Computed values

At the DFT (r2SCAN) level, YCo4In (space group F-43m) shows a density of states at the Fermi level of 1.15 per eV per atom.